Computed values

Ti<sub>3</sub>WSi<sub>3</sub>Ge [Pm, #6] by LDA → density of states N(E) averaged over approximately E<sub>F</sub> ± 0.2 eV 0.523 states/eV per atom
TiCu<sub>2</sub>BaTe<sub>3</sub>Se [P1, #1] by PBEsol → mean atomic volume 28.8 Å³/atom
GaIn<sub>2</sub>Zr [I4/mmm, #139], P = 1.5 GPa by r2SCAN-L → density of states N(E) averaged over approximately E<sub>F</sub> ± 0.2 eV 0.298 states/eV per atom, average v<sub>F</sub> 7.350 10⁵ m/s
Ga<sub>2</sub>In<sub>3</sub>As<sub>4</sub>Sb [R3m, #160], +2% isotropic strain within the (0001) plane by r²SCAN → frequency of the lowest Γ-point optical mode (negative values denote imaginary frequencies) 30.53 cm⁻¹